Calculations on Al-doped, O-deficient Pca2_1 ZrO2 with Al on 6.25% of cation sites and O vacancies on 1.56% (charge-compensating) plus 1.56% (uncompensated) of the O sites (no applied stress, one SQS realization with cell contents Zr30Al2O62) with r2SCAN+rVV10 (remark: not checked against measurements) yield a lattice constant a of 5.246 Å, a lattice constant b of 5.037 Å and a lattice constant c of 5.057 Å.